First-principles data

* Ba(BrO3)2·H2O in C2/c: DFT (r2SCAN) enthalpy of formation -0.83 eV per atom [measured: formation enthalpy -252.1 kcal/mol for Ba(BrO3)2(H2O) (298 K)]
* Fe6Si2B in P-62m: DFT (r2SCAN) compression modulus 208 GPa
* MgNi3Si2 in P6_3/mmc: r2SCAN, at 300 K with vibrations phonon-corrected volume V at 300 K from the r2SCAN meta-GGA 12.43 Å3/atom
* AgCuZnGeTe4 in I-4: DFT (r2SCAN) D_calc 5.90 g/cm³, formation energy with respect to competing phases 24 meV atom⁻¹, E_coh 2.86 eV per atom
* VMn3P4 in Pm: DFT (r2SCAN) magnetic moment 0.00 μB/atom
* Fe6GeB2 in C2/m, (112) surface plane: DFT (r2SCAN) vacuum work function 4.36 eV
* Li2PtH6 in Fm-3m: DFT (r2SCAN) enthalpy of formation -0.42 eV per atom
* Ag2ZrTeO6 in R-3: hybrid DFT (HSE06) magnetic moment 0.00 μB/atom